Simulation summary

* 4H-SnS2: mTASK photon energy at which the absorption coefficient reaches 10 μm⁻¹ 4.013 eV, optical reflectance for 589 nm light 17.93 %, real refractive index (589 nm) 2.469, extinction coefficient at 589 nm 0.000, real refractive index (193 nm) 2.650, extinction coefficient at 193 nm 0.870; vs measured: SnS2 (P-3m1): refractive index 2.16 (along c)
* ordered In0.5Al0.25Ga0.25S (P1, no. 1): HSE06 photon energy at which the absorption coefficient reaches 10 μm⁻¹ 1.385 eV, optical reflectance for 589 nm light 30.37 %, real refractive index (589 nm) 3.359, extinction coefficient at 589 nm 0.544, real refractive index (193 nm) 1.840, extinction coefficient at 193 nm 1.930
* ZnGeO3 ilmenite: r2SCAN photon energy at which the absorption coefficient reaches 10 μm⁻¹ 4.679 eV, optical reflectance for 589 nm light 11.26 %, real refractive index (589 nm) 2.010, extinction coefficient at 589 nm 0.000, real refractive index (193 nm) 2.296, extinction coefficient at 193 nm 0.348
* Mg2Ge5ZnO8 (P4mm, no. 99): HSE06 photon energy at which the absorption coefficient reaches 10 μm⁻¹ 3.873 eV, optical reflectance for 589 nm light 16.41 %, real refractive index (589 nm) 2.362, extinction coefficient at 589 nm 0.000, real refractive index (193 nm) 2.163, extinction coefficient at 193 nm 1.559
* Sr2SnCl8 (C2/m, no. 12): HSE06 photon energy at which the absorption coefficient reaches 10 μm⁻¹ 5.080 eV, optical reflectance for 589 nm light 8.020 %, real refractive index (589 nm) 1.790, extinction coefficient at 589 nm 0.000, real refractive index (193 nm) 2.041, extinction coefficient at 193 nm 0.032
* AlSCl (R3m, no. 160): DD-r²SCANH photon energy at which the absorption coefficient reaches 10 μm⁻¹ 7.482 eV, optical reflectance for 589 nm light 9.050 %, real refractive index (589 nm) 1.861, extinction coefficient at 589 nm 0.000, real refractive index (193 nm) 2.266, extinction coefficient at 193 nm 0.002
* AgH4WNSe4 (I-4, no. 82), in the unit cell of AgH4WNS4: r²SCAN+D3(BJ) photon energy at which the absorption coefficient reaches 10 μm⁻¹ 1.622 eV, optical reflectance for 589 nm light 33.11 %, real refractive index (589 nm) 2.954, extinction coefficient at 589 nm 1.426, real refractive index (193 nm) 1.864, extinction coefficient at 193 nm 1.182
* MgZnBiSbN4 (Pc, no. 7), +2% (001) biaxial strain, out-of-plane dimension fixed: HSE06 photon energy at which the absorption coefficient reaches 10 μm⁻¹ 2.379 eV, optical reflectance for 589 nm light 28.41 %, real refractive index (589 nm) 3.283, extinction coefficient at 589 nm 0.003, real refractive index (193 nm) 2.082, extinction coefficient at 193 nm 1.521
* SnAlF5 (Immm): HSE06 photon energy at which the absorption coefficient reaches 10 μm⁻¹ 5.307 eV, optical reflectance for 589 nm light 5.185 %, real refractive index (589 nm) 1.590, extinction coefficient at 589 nm 0.000, real refractive index (193 nm) 1.766, extinction coefficient at 193 nm 0.602
* CaReF6 (R-3, no. 148), -1.6% [0001] uniaxial strain: HSE06 (remark: doubtful: the cell may not be fully relaxed) photon energy at which the absorption coefficient reaches 10 μm⁻¹ 8.137 eV, optical reflectance for 589 nm light 3.038 %, real refractive index (589 nm) 1.422, real refractive index (193 nm) 1.538, extinction coefficient at 193 nm 0.016
* NaCuIn2Se4 (C2, no. 5): r2SCAN photon energy at which the absorption coefficient reaches 10 μm⁻¹ 1.854 eV, optical reflectance for 589 nm light 30.02 %, real refractive index (589 nm) 3.094, extinction coefficient at 589 nm 0.962, real refractive index (193 nm) 1.994, extinction coefficient at 193 nm 1.807
* MoO3-II (P21/m, no. 11): r²SCAN+rVV10 photon energy at which the absorption coefficient reaches 10 μm⁻¹ 3.402 eV, optical reflectance for 589 nm light 20.49 %, real refractive index (589 nm) 2.654, extinction coefficient at 589 nm 0.000, real refractive index (193 nm) 1.565, extinction coefficient at 193 nm 1.274; vs measured: MoO3 (Pnma): refractive index 2.3
* Pb2Cd3SnS6 (P3m1, no. 156), in the unit cell of Pb2Cd3SnSe6: M11 (remark: doubtful: a control may not isolate what it is meant to, or may not be quite as described) photon energy at which the absorption coefficient reaches 10 μm⁻¹ 6.061 eV, optical reflectance for 589 nm light 16.68 %, real refractive index (589 nm) 2.381, extinction coefficient at 589 nm 0.000, real refractive index (193 nm) 3.704, extinction coefficient at 193 nm 0.737
* Ba3ZnSe4 (R-3c): PBEsol photon energy at which the absorption coefficient reaches 10 μm⁻¹ 2.862 eV, optical reflectance for 589 nm light 23.88 %, real refractive index (589 nm) 2.910, extinction coefficient at 589 nm 0.054, real refractive index (193 nm) 1.564, extinction coefficient at 193 nm 2.158
* La6IrO12 (R-3, no. 148), +3% (0001) biaxial strain, out-of-plane dimension fixed: HSE06 photon energy at which the absorption coefficient reaches 10 μm⁻¹ 2.766 eV, optical reflectance for 589 nm light 16.36 %, real refractive index (589 nm) 2.358, extinction coefficient at 589 nm 0.000, real refractive index (193 nm) 2.481, extinction coefficient at 193 nm 0.685
* ordered Sn0.25Ge0.75Se0.75Te0.25 (Amm2, no. 38): r²SCAN0 photon energy at which the absorption coefficient reaches 10 μm⁻¹ 1.442 eV, optical reflectance for 589 nm light 62.33 %, real refractive index (589 nm) 6.856, extinction coefficient at 589 nm 3.330, real refractive index (193 nm) 1.002, extinction coefficient at 193 nm 2.091
* AgYS2 (R3m, no. 160): HSEsol photon energy at which the absorption coefficient reaches 10 μm⁻¹ 3.364 eV, optical reflectance for 589 nm light 20.25 %, real refractive index (589 nm) 2.636, extinction coefficient at 589 nm 0.000, real refractive index (193 nm) 2.673, extinction coefficient at 193 nm 1.385
* BaP3 (P21/c, no. 14): PBEsol photon energy at which the absorption coefficient reaches 10 μm⁻¹ 1.736 eV, optical reflectance for 589 nm light 41.26 %, real refractive index (589 nm) 4.266, extinction coefficient at 589 nm 1.149, real refractive index (193 nm) 1.793, extinction coefficient at 193 nm 2.364
* LiVO3 (R-3): r2SCAN photon energy at which the absorption coefficient reaches 10 μm⁻¹ 3.130 eV, optical reflectance for 589 nm light 21.53 %, real refractive index (589 nm) 2.731, extinction coefficient at 589 nm 0.000, real refractive index (193 nm) 2.855, extinction coefficient at 193 nm 1.240
* CaBF5 (Pmn21, no. 31): HSE06 photon energy at which the absorption coefficient reaches 10 μm⁻¹ 10.57 eV, optical reflectance for 589 nm light 2.905 %, real refractive index (589 nm) 1.411, extinction coefficient at 589 nm 0.000, real refractive index (193 nm) 1.468, extinction coefficient at 193 nm 0.000
* NaScW2O8 (P-3m1, no. 164), in the unit cell of NaAlW2O8: DD-r²SCANH photon energy at which the absorption coefficient reaches 10 μm⁻¹ 7.403 eV, optical reflectance for 589 nm light 8.591 %, real refractive index (589 nm) 1.829, extinction coefficient at 589 nm 0.000, real refractive index (193 nm) 2.178, extinction coefficient at 193 nm 0.000
* Ti4Rh4Sb3As (P-43m): DD-PBE0 photon energy at which the absorption coefficient reaches 10 μm⁻¹ 2.054 eV, optical reflectance for 589 nm light 54.13 %, real refractive index (589 nm) 6.479, extinction coefficient at 589 nm 0.751, real refractive index (193 nm) 1.742, extinction coefficient at 193 nm 2.411
* BaBi2HfO6 (R3, no. 146), in the unit cell of SrBi2HfO6: r2SCAN photon energy at which the absorption coefficient reaches 10 μm⁻¹ 3.470 eV, optical reflectance for 589 nm light 18.03 %, real refractive index (589 nm) 2.476, extinction coefficient at 589 nm 0.000, real refractive index (193 nm) 2.137, extinction coefficient at 193 nm 1.500
* Rb2KNb3O9 (P3m1, no. 156), pressurized to 12 GPa: HSE06 photon energy at which the absorption coefficient reaches 10 μm⁻¹ 4.396 eV, optical reflectance for 589 nm light 14.14 %, real refractive index (589 nm) 2.205, extinction coefficient at 589 nm 0.000, real refractive index (193 nm) 2.342, extinction coefficient at 193 nm 1.142